Computed values

1. (Li, Hf) co-doped layered hexagonal GaN with 4.17% Li and 8.33% Hf on the cation sites, layers held flat, relaxed lattice parameters and positions (zero stress), one Ga42Hf4Li2N48 SQS, no configurational averaging: r2SCAN+rVV10 mean Bader charge of Ga 1.70 e, mean Bader charge of Hf 2.37 e, mean Bader charge of Li 0.88 e, mean Bader charge of N -1.72 e